Calculated properties

PBEsol + Boltzmann transport with a constant mean free path run on Heusler Ru2NbAl, relaxed using the r2SCAN functional (remark: the same calculation in r2SCAN missed its lab check; it has a gap, or nearly one, in some functional, so may be no metal) finished: apparent Hall density at T = 295 K based on the magnitude of the average R_H = 0.393 ×10²² cm⁻³, Hall mobility at 295 K normalized to a 1 nm mean free path = 1.72 cm² V⁻¹ s⁻¹
HSE run on Si dangling bond (backed by two Si and one O) near the interface of SiO2 on Si(001) (model 3), 0.7 Å into the Si from interface 2, total charge 0, reaction: Si• + H2O → Si-OH + H (remark: one path at one site in one model; the released atom ends up bonded, not free; an end point may not be fully relaxed; not checked against measurements) finished: initial-state energy relative to the isolated neutral dangling bond and gas-phase H2O = 1.10 eV
r²SCAN+rVV10 run on wurtzite GaN doped with 33.3% Gd on the cation sites, (0001) growth plane, -3% biaxial strain, disorder represented by a single quasi-random Ga32Gd16N48 supercell (remark: not checked against measurements) finished: static k value perpendicular to the c-axis at fixed strain = 12.22, ε_33^S (static) = 13.64
r²SCAN+rVV10 run on amorphous SiO2 with 4.1×10¹⁴ OH/cm², reaction O-H* + HfCp(NMe2)3 → O-Hf(C5H5)(NMe2)2* + HNMe2 (HfCp(NMe2)3 = (cyclopentadienyl)tris(dimethylamido)hafnium) at a full inhibitor layer of (dimethylamino)trimethylsilane (bound by SiMe3(NMe2) + H* → SiC3H9* + C2H7N; 2.8 per nm²), less one molecule per cell,, lateral cell area: 1.45 nm² (remark: not checked against measurements; one patch of a glass that a learned potential made; the slab has a lower form) finished: transition-state level, with the zero of energy at the separated reactants = -0.58 eV, energy barrier with respect to the adsorbed state = 0.19 eV, TS energy on the inhibited surface relative to that on the uninhibited surface, each at its best site = 1.01 eV, adsorbed-product state energy with respect to the isolated reactants = -1.06 eV, ΔE_rxn (separated reactants → separated products) = -1.02 eV